First-principles data

SrGeF6 [Fm-3m] was studied in HSE (remark: doubtful: two programs disagree under PBEsol), where its calculated min. direct gap equals 8.660 eV.
CaCuRuGe2 [I-4m2] was studied in HISS, where its cell volume per atom equals 17.4 Å³/atom.
In2Ga2AlP5 [R3m] was studied in AM05, where its electron effective mass equals 0.10 m_0.
Within HISS, Ti3Ni [Pm-3n] is found to have a calculated bandgap of 0.00 eV.
Within HSE, Sn3PbSi2 [Imm2] (+3.6% (100) biaxial strain) is found to have a cell volume per atom of 32.0 Å³/atom.
Ga2Al4N5P [P3m1] (+2.25% biaxial strain in the (11-20) plane) was studied in r2SCAN+rVV10, where its DOS near EF (about ±0.4 eV) equals 0.051 states/eV per atom, its energy difference ΔE with respect to the unstrained lattice equals 13.31 meV per atom and its mean biaxial stress (tension positive) equals 7.675 GPa.
Within GGA-PBEsol, VSn3 [I4/mmm] (remark: doubtful: the cell is unstable against strain in DFT) is found to have an elastic stiffness constant C11 of 60.16 GPa, an elastic stiffness constant C12 of 77.65 GPa, an elastic stiffness constant C13 of 58.11 GPa, an elastic stiffness constant C33 of 90.09 GPa and an elastic stiffness constant C44 of 15.89 GPa.
SrTiF6 [R-3] was studied in RPA@r2SCAN, where its ΔEf equals -3.75 eV atom⁻¹.
Within GGA-PBEsol, Si4C3Ge [P-43m] (at 16 GPa) is found to have a calculated bandgap of 0.00 eV.
CsRhSe2 [R3m] was studied in HSE, where its calculated min. direct gap equals 2.004 eV.
Bi2S3 [R-3c] (+1.6% uniaxial strain parallel to [0001]) was studied in HSE, where its strain averaged over the two transverse directions equals -0.676 %.
Within r²SCAN, MgMn3SeTe3 [C2] (on the lattice of MgMn3STe3) is found to have a magnetic moment of 0.00 μ_B/atom.